- Si(100)-(2×1) slab fully H-capped at the dimers, one H per dimer atom, etch step (*Si)SiF3 → *SiF + SiF2(g) (SiF2 leaving; once the site has reacted with 2 HF), 1.18 nm² supercell: r²SCAN+rVV10 r(Si–F) for the newly formed bond, product 1.62 Å
- amorphous Si3N4 surface with 4.3 F/nm² and 4.3 NH/nm², etch step (*N)2SiF2 + HF(g) + HF(g) → (*N)SiF3 + *NH + HF(g) (HF breaking the Si-N back bond, with a second HF as the proton's relay; once the site has reacted with 1 HF), reacting Si: initial d(Si-F) = 1.58, 1.58 Å, d(Si-N) = 1.72, 1.74 Å, 1.72 Å bond broken, 1.16 nm² supercell: r²SCAN+rVV10 (remark: its edge-sharing tetrahedra may be unusually reactive; one patch of a glass that a learned potential made; one site of one small amorphous model; the surface is metastable, as it has a lower form) length of the new silicon–fluorine bond in the reaction product 1.57 Å, length of the new nitrogen–hydrogen bond in the reaction product 1.01 Å
- α-cristobalite SiO2(101) with 4.9 single silanols per nm², etch step (*NH)(*O)2SiF + HF(g) + H2O(g) → (*O)2SiF2···*NH2 + H2O(g) (HF adding across the Si-N back bond, with H2O as the proton's relay; NH in place of one of the site's O neighbours), 1.63 nm² cell: r²SCAN+rVV10 r(Si–F) for the newly formed bond, product 1.62 Å, r(N–H) for the newly formed bond, product 1.02 Å